{"formula": "aqueous cleavage of the Si-O bond of Si(CH2NH2)(OH)2-OSiH3 (a cluster model of a low-k film or a silane's monolayer) by HF", "case": "associative pathway, 3 additional explicit waters, etchant concentration 1 mol/L", "xc": "ωB97M-V/C-PCM//B3LYP-D4", "remark": "this method missed its lab check", "maximum Gibbs energy rise from the reactants or any minimum to a later transition state at 25 °C [kJ mol⁻¹]": 47.4, "log10(k_Eyring/s⁻¹) per bond at 25 °C with 1 mol/L etchant": 4.5}
{"formula": "bare W(110) slab", "case": "reaction Zr(NMe2)4 → C8H23N4Zr* + H* (by C-H scission; Zr(NMe2)4 = tetrakis(dimethylamido)zirconium) at a full inhibitor layer of butanethiol (bound by BuSH → C4H9* + S* + ½ H2; 2.7 per nm²), A = 1.48 nm², P = 10 Pa", "xc": "transition-state theory on r²SCAN+rVV10", "remark": "not checked against measurements; assumes that the H is carried off; with estimated vibrations", "log10 of the site-normalised net rate (s⁻¹) at 150 °C, parallel reactions not considered": -4.1, "log10 of the site-normalised net rate (s⁻¹) at 250 °C, parallel reactions not considered": -4.7, "log10 of the site-normalised net rate (s⁻¹) at 350 °C, parallel reactions not considered": -5.0}
{"formula": "MoO(OH)F2 on Mo(110)", "xc": "RPBE//rev-vdW-DF2", "remark": "the same calculation in rev-vdW-DF2 missed its lab check", "E_form using solid Mo and HF, H2O and H2 gases as references [eV]": -2.84}
{"formula": "crystalline germanium (Fd-3m) with 2.0×10²⁰ cm⁻³ of phosphorus impurities occupying 0.463% of the lattice sites", "case": "regularly spaced neutral dopants, constrained to the pristine r2SCAN cell, no SO coupling, CBM assigned to the L point", "xc": "TASK on r²SCAN geometries", "remark": "the same calculation in HSE06 missed its lab check; the sampled k-points may miss some valleys", "optical band gap widening (undoped host, same electron concentration, jellium background) [eV]": 0.296, "optical effective mass of the undoped host with the same number of electrons added in a jellium background [m_0]": 0.140, "Drude plasma frequency of the pristine host with the same electron concentration and a uniform compensating background [eV]": 1.41}
{"formula": "otherwise H-covered Si(111)", "case": "band of the Si-H stretch of SiH bonded to two Cl and Si (one mode per cell) at the reacting site after the step SiH2Cl2(g) → SiHCl2* + H* (at two neighbouring top atoms (bare Si and bare Si)), 1.2 nm² cell", "xc": "rev-vdW-DF2", "remark": "the product may have lower forms", "mean bond length ⟨r⟩ of the stretching bonds [Å]": 1.492}
{"formula": "180° ferroelectric domain wall lying in the (21-30) plane of wurtzite Al0.083Ga0.917N", "case": "kinked IDB*, kink spacing 2½ cells, migrating by kink motion, single random configuration of 216 sites", "xc": "r²SCAN on r²SCAN+rVV10 geometries", "remark": "not checked against measurements", "DW energy [mJ/m²]": 370}
{"formula": "LiNbO3", "sg": "R3c, No. 161", "case": "LiNbO3-type, (01-12)[01-1-1] shear, other stress components relaxed", "xc": "r2SCAN", "change in volume when sheared to 1.4% strain [%]": 0.1, "change in volume when sheared to 3.5% strain [%]": 0.2, "change in volume when sheared to 7% strain [%]": 0.5, "change in volume when sheared to 10.5% strain [%]": 0.9, "change in volume when sheared to 12.2% strain [%]": 1.1, "change in volume when sheared to 14% strain [%]": 1.4}
{"formula": "bare Ru(0001)", "case": "C atom (bonded to H and C, and to 3 Ru of the surface; one of 2 alike) of intact adsorbed C2H2, coverage 0.99 per nm²", "xc": "r²SCAN ΔSCF on r²SCAN+rVV10 geometries", "carbon 1s electron binding energy below the Fermi level after calibration against a single experimental peak [eV]": 283.86}
{"formula": "an isolated pair of neutral Cr and Re atoms", "case": "lowest electronic state found, relative to the separate atoms", "xc": "scalar-relativistic PBE0", "remark": "not checked against measurements; lacks spin-orbit coupling, which matters here", "potential energy of interaction with the atoms 1.6 Å apart [eV]": 2.858, "potential energy of interaction with the atoms 1.8 Å apart [eV]": 0.196, "potential energy of interaction with the atoms 2 Å apart [eV]": -0.726}
{"formula": "(101) surface of α-cristobalite SiO2 with 4.9 Q³ silanols/nm²", "case": "band of the rock of SiH3 bonded to O (2 modes per cell) at the reacting site after the step Hf-O-H* + SiH3(NiPr2) → Hf-O-SiH3* + HNiPr2 (earlier: HfCl4 binds at O-H and loses Cl as HCl, then H2O replaces the grafted group's Cl with OH, releasing HCl (three times)), slab model with a cell area of 1.6 nm²", "xc": "PBEsol", "remark": "such values missed their lab check in r2SCAN+rVV10; the product may have lower forms", "intensity-weighted ⟨ν̃_harm⟩ [1/cm]": 695}
{"formula": "the reaction cyclo[C(CH3)(SiCl2)CHCHCHCH]* → cyclo[C(CH3)(SiCl)CHCHCHCH]* + Cl* on Si-terminated PtSi(011) (axes b < a < c)", "xc": "rev-vdW-DF2", "Si-Cl bond length in the transition state (breaking bond) [Å]": 3.12, "magnitude of the imaginary frequency at the transition state in the rigid-slab approximation [1/cm]": 57, "q_Bader(ads) at the TS [e]": -1.23, "ZPVE correction to the forward barrier height [eV]": -0.04}
{"formula": "amorphous InGaZnO4 with 6.9 OH/nm²", "case": "reaction O-H* + O-AlMe2* → (O)2AlMe* + CH4 (later ligand exchange; following O-H* + AlMe3 → O-AlMe2* + CH4; the grafted Al is bonded to one O and one OH of the surface), 1.16 nm² simulation cell", "xc": "r²SCAN+rVV10", "remark": "one patch of a glass that a learned potential made", "bond distance of the new Al-O bond in the product state [Å]": 1.83}
{"formula": "bare TiSi2 (C54) (001)", "case": "tricarbonyl(trimethylenemethane)ruthenium adsorbed on a full inhibitor layer of aniline (bound by aniline → C6H6N* + H*; 4.5 per nm²), less one molecule per cell,, 1.57 nm² periodic slab model", "xc": "r²SCAN+rVV10", "remark": "not checked against measurements; the slab has a lower form", "energy of molecular adsorption, with negative values meaning bound [eV]": -0.64}
{"formula": "F on O's site in amorphous Ga-Zn oxide (Ga:Zn = 1:2)", "case": "at an O site originally bonded to Ga at 1.86 Å, Ga at 1.87 Å, Zn at 2.00 Å", "xc": "HISS", "remark": "a learned potential made the glass; not checked against measurements; one site in one model; includes a lasting rearrangement of the glass", "(−1/+1) thermodynamic transition level below the conduction band edge [eV]": -0.10}
{"formula": "a-HfO2/a-In3GaZn2O8 interface with a nearby oxygen vacancy", "case": "d_int = 1.2 Å (in a-In3GaZn2O8, from interface #1)", "xc": "TASK", "remark": "one site in one model; shallow levels aren't counted; the defect moves or rebonds away from this site; a lower structure may be missing", "stable charge state q at E_F = E_V (amorphous In3GaZn2O8) [e]": 2, "defect charge state with the Fermi level at the conduction band edge of amorphous In3GaZn2O8 [e]": 0.00}
{"formula": "formation of SiF2(ONH2)(OSiH3) and SiH3(OH) from SiF2(OSiH3)2 and NH2OH in aqueous solution", "case": "1 molar in pure water, molecules treated as undissociated, explicit solvent omitted", "xc": "PBE0-D3(BJ)/SMD//B3LYP-D4", "remark": "checked against only a few measurements", "ΔG at 25 °C [kJ mol⁻¹]": 25.0}